Calculated properties

Formula	Case	Functional	Remark	Bader atomic charge q(C) in the electronic ground state [e]	C Bader charge (core-hole state, incl. hole charge) [e]	Ground-state spin moment localized on C [μ_B]	Local spin moment of C in the presence of the core hole [μ_B]	Bader electron gain ΔN of the adsorbate in response to core ionization (overestimates the transferred charge)
(101)-oriented α-cristobalite SiO2 with a single-silanol surface concentration of 4.9 × 10¹⁴ cm⁻²	C atom (in C6H17N3Sn; bonded to 2 H and N) of the adsorbed product of the step O-Sn(NMe2)3* + H → O-Sn(NMe2)2(NMeCH2)* + H2 (earlier: Sn(NMe2)4 binds at O-H and loses NMe2 as HNMe2), surface coverage 0.61 nm⁻²	r2SCAN on r2SCAN+rVV10 geometries	the product may have lower forms	0.34	-0.63	0.36	0.25	0.09